{"compound": "Ca5MgWO6F6", "space_group": "P1", "system": "(111) surface", "method": "r²SCAN", "specific surface energy [J m⁻²]": 0.60}
{"compound": "Li7GaNb8O16", "space_group": "P-3m1", "method": "r²SCAN", "crystal density [g/cm³]": 5.79, "formation energy with respect to competing phases [meV per atom]": 95, "atomisation energy per atom [eV per atom]": 5.91}
{"compound": "Bi2GeI2", "space_group": "R-3m", "method": "HSE06+D3", "computed energy band gap [eV]": 0.36}
{"compound": "Zr2O", "space_group": "P-3m1", "method": "r²SCAN", "net spin moment [μ_B/atom]": 0.00}
{"compound": "Tl2WO6", "space_group": "P321", "method": "r²SCAN", "E_f [eV per atom]": -1.43}
{"compound": "HfBr3", "space_group": "P63/mcm", "method": "r²SCAN+rVV10", "crystal density [g/cm³]": 5.82, "formation energy with respect to competing phases [meV per atom]": 8, "total density of states (TDOS) at EF [per eV per atom]": 0.24}
{"compound": "Al4IrF15", "space_group": "R-3c", "method": "r²SCAN", "cell volume per atom [Å³ per atom]": 10.9}
{"compound": "ZnIn2TiO6", "space_group": "R3", "method": "HSE06", "computed energy band gap [eV]": 4.17}
{"compound": "BaZrN2", "space_group": "P4/nmm", "method": "r²SCAN", "shear modulus G [GPa]": 42, "Young modulus [GPa]": 113}
{"compound": "CsPtGa2", "space_group": "P-3m1", "method": "r²SCAN+rVV10", "cell volume per atom [Å³ per atom]": 29.8}
{"compound": "MgHfAs2", "space_group": "Pnnm", "method": "r²SCAN", "cell volume per atom [Å³ per atom]": 20.6}
{"compound": "monoclinic WO2", "space_group": "P21/c", "method": "r²SCAN+U", "shear modulus G [GPa]": 105, "Young modulus [GPa]": 275}